Q: What does HISS give for Ca2Ag3AlSn4 (space group C222)?
A: The density of states within about 0.4 eV of the Fermi level is 0.168 states/eV per atom.

Task: estimate the r2SCAN+D3(BJ) result for Nb substituting for Re (site 1 of 2) in ReMoS2Te2 (space group P3m1) (site fraction 1/6).
Answer: density of states within about 0.4 eV of the Fermi level 0.383 states/eV per atom

Task: estimate the HSE06 result for neutral antisite Pt on the Mg sublattice (site 1 of 2) in Pt12Mg3Ge (space group P4/mmm) (cell size N_atoms = 32).
Answer: density of states within about 0.4 eV of the Fermi level 0.598 states/eV per atom

Q: What does r2SCAN+rVV10 give for As substituting for Te (site 2 of 3) in Pt3HfSe5Te3 (space group P3m1) (site fraction 1/9)?
A: The density of states within about 0.4 eV of the Fermi level is 0.232 states/eV per atom.

Q: What does LDA give for S substituting for Se (site 1 of 2) in ScMgSe2 (space group R3m) (site fraction 1/14)?
A: The density of states within about 0.4 eV of the Fermi level is 0.516 states/eV per atom.

Q: What does r2SCAN give for a neutral Ti vacancy (site 1 of 2) in Ti4CrN5 (space group R-3m) (40-atom cell)?
A: The density of states within about 0.4 eV of the Fermi level is 0.334 states/eV per atom, the spin polarisation near the Fermi level is -14.62 %, the net spin moment of the cell is 8.296 μB and the largest spin moment on one atom is 2.498 μB.

Q: What does PBEsol give for the neutral Ir vacancy (site 2 of 3) in CuIr4La2Si3 (space group P-4m2) (cell size N_atoms = 30)?
A: The density of states within about 0.4 eV of the Fermi level is 0.526 states/eV per atom.

Task: estimate the v2-sregTM result for Pt substituting for Pd in Hf4PdGa (space group P4/mcc) (1 in 4).
Answer: density of states within about 0.4 eV of the Fermi level 1.049 states/eV per atom

Q: What does r2SCAN give for Ca substituting for La in HfLa3Sb5 (space group P63/mcm) (site fraction 1/12) (remark: doubtful: the average over energy may be far from the value at the Fermi level itself, and can even change the other way)?
A: The density of states within about 0.4 eV of the Fermi level is 0.318 states/eV per atom.

Q: What does TM give for Zr substituting for Hf (next to 4 C and 2 N) in NbHf2CN2 (space group I4mm) (site fraction 1/10)?
A: The density of states within about 0.4 eV of the Fermi level is 0.310 states/eV per atom.

Q: What does HSE03 give for I substituting for Te in SnTe2 (space group Pa-3) (1 in 16) (remark: doubtful: the average over energy may be far from the value at the Fermi level itself, and can even change the other way)?
A: The density of states within about 0.4 eV of the Fermi level is 0.214 states/eV per atom.

Q: What does PBEsol give for Hf6Ta2Si2GeC (space group C2)?
A: The density of states within about 0.4 eV of the Fermi level is 0.405 states/eV per atom, the shear modulus (Hill average) is 116.0 GPa, the Young's modulus (Hill average) is 284.1 GPa, the highest zone-centre vibration of the computed cell is 390.5 cm⁻¹, the energy of mixing from Hf3TaSiGe and Hf3TaSiC in the Aem2 structure is 53.58 meV/atom and the Poisson's ratio (Hill average) is 0.225.

Task: estimate the AM05 result for ZnFeLa2C (space group P4/mmm).
Answer: density of states within about 0.4 eV of the Fermi level 0.754 states/eV per atom

Task: estimate the TM result for Ir2MnTa (space group P4/mmm).
Answer: density of states within about 0.4 eV of the Fermi level 0.682 states/eV per atom, spin polarisation near the Fermi level -34.47 % and largest spin moment on one atom 2.131 μB

Q: What does PBEsol give for the neutral Zr vacancy in RuZr2Ge2 (space group P4/mbm) (cell size N_atoms = 30)?
A: The density of states within about 0.4 eV of the Fermi level is 0.520 states/eV per atom.

Task: estimate the HISS result for a neutral B interstitial defect in Cu3Ni3Ti2 (space group R32) (cell size N_atoms = 32).
Answer: density of states within about 0.4 eV of the Fermi level 0.267 states/eV per atom

Q: What does PBEsol give for Al substituting for Ge (site 2 of 2) in La5Ge2Te (space group Fmmm) (site fraction 1/8)?
A: The density of states within about 0.4 eV of the Fermi level is 1.151 states/eV per atom.

Task: estimate the r2SCAN+SOC result for O substituting for N (site 1 of 4) in ordered Hf0.125Zr0.875N (space group P-6m2) (4.17% O doping).
Answer: density of states within about 0.4 eV of the Fermi level 0.266 states/eV per atom

Q: What does r2SCAN give for P substituting for Te (site 4 of 4) in a sheet of ordered Zr0.5Ti0.5SeTe (site fraction 1/12)?
A: The density of states within about 0.4 eV of the Fermi level is 0.199 states/eV per atom.

Task: estimate the r2SCAN result for neutral antisite C on the Ge sublattice (next to 3 Ge and 1 Si) in Ge3Si2C (space group P3m1) (cell size N_atoms = 24).
Answer: density of states within about 0.4 eV of the Fermi level 0.106 states/eV per atom

Task: estimate the LAK result for neutral antisite vanadium on the Nb sublattice in V4NbTi (space group F-43m) (cell size N_atoms = 24).
Answer: density of states within about 0.4 eV of the Fermi level 1.750 states/eV per atom

Q: What does PBEsol give for Cr substituting for Zr in Ni2ZrSi2 (space group I4/mmm) (site fraction 1/5)?
A: The density of states within about 0.4 eV of the Fermi level is 0.599 states/eV per atom, the spin polarisation near the Fermi level is 0.46 %, the net spin moment of the cell is 1.961 μB and the largest spin moment on one atom is 2.863 μB.

Task: estimate the r2SCAN result for Ca substituting for Mg (13-fold site) in anticotunnite dimagnesium silicide (site fraction 1/32).
Answer: density of states within about 0.4 eV of the Fermi level 0.163 states/eV per atom

Q: What does r2SCAN+SOC give for ordered Sr1.75Ca0.25Sb0.5As0.5 (space group Immm) (near configuration)?
A: The density of states within about 0.4 eV of the Fermi level is 0.457 states/eV per atom.

Q: What does HSE06 give for the neutral Y vacancy in Ga3Ni4Y2Si (space group P-4m2) (cell size N_atoms = 30)?
A: The density of states within about 0.4 eV of the Fermi level is 0.463 states/eV per atom.

Task: estimate the HSE06 result for TaNbW6 (space group Cmmm).
Answer: density of states within about 0.4 eV of the Fermi level 0.334 states/eV per atom

Q: What does HISS give for Nb substituting for Ta in W5Ta3 (space group Im-3m) (site fraction 1/12)?
A: The density of states within about 0.4 eV of the Fermi level is 0.474 states/eV per atom.

Q: What does optB86b-vdW give for Ga substituting for Si in Al3FeSi2 (space group Pbcn) (site fraction 1/8)?
A: The density of states within about 0.4 eV of the Fermi level is 0.271 states/eV per atom.

Task: estimate the r2SCAN result for Hf substituting for Zr in ScZrCoZn (space group F-43m) (25% Hf).
Answer: density of states within about 0.4 eV of the Fermi level 0.695 states/eV per atom

Q: What does PBEsol give for Pb substituting for In (next to 4 N) in AlIn3N3P (space group P3m1) (site fraction 1/12)?
A: The density of states within about 0.4 eV of the Fermi level is 0.151 states/eV per atom.

Task: estimate the HISS result for B20 NiSi (space group P213).
Answer: density of states within about 0.4 eV of the Fermi level 0.224 states/eV per atom

Task: estimate the optB88-vdW result for Sc8C3Se4O (space group R-3m).
Answer: density of states within about 0.4 eV of the Fermi level 0.299 states/eV per atom